First-principles data

Formula & Space group & Case & Method & Remark & Result \\
\hline
RuMo$_{3}$CN & Imm2, No. 44 & with the lattice vectors of TiMo$_{3}$CN & vdW-DF-cx & - & density of states within about 0.2 eV of the Fermi energy 0.572 states/eV per atom \\
MgCd2O3 & Cc & - & r2SCAN & - & a 5.967 angstrom; b-axis length 10.46 angstrom; c-axis lattice parameter 5.923 angstrom; theoretical density 5.629 g/cm^3; mean distance to the closest neighbouring atom 2.043 angstrom; ∠(a, c) of the conventional cell 108.5 deg \\
ordered Sr$_{0.25}$Ca$_{0.75}$O$_{2}$ & P2, No. 3 & - & MS2 & - & harmonic mean of the directional hole effective masses 1.518 m_e \\
ordered In$_{0.25}$Ga$_{0.75}$N & R3m, No. 160 & - & HSE06 & without LO-TO splitting & top zone-centre optical mode 739 cm-1 \\